Task: estimate the RPBE//rev-vdW-DF2 result for CO-covered Ru(0001) (surface cell area 1.02 nm²) (remark: the surface itself rearranges; at best metastable in rev-vdW-DF2; a forced packing, past saturation).
Answer: adsorption energy per adsorbate averaged over the adlayer, 19.6 per square nanometre, negative if bound 0.41 eV

Q: What does optB88-vdW//rev-vdW-DF2 give for CH3-covered Mo(321) (surface cell area 1.11 nm²)?
A: The adsorption energy per adsorbate averaged over the adlayer, 10.8 per square nanometre, negative if bound is -2.07 eV.